Simulation summary

Q: What does HSEsol give for InGaSnCl6 (space group Pna21)?
A: The net spin moment is 0.00 μB per atom.

Task: estimate the r2SCAN meta-GGA result for cubic PdRhSbSc (space group F-43m).
Answer: mass per unit volume 9.14 g cm⁻³, E$_{coh}$ 4.85 eV per atom and electronic density of states at the Fermi level N(E$_F$) 0.51 per eV per atom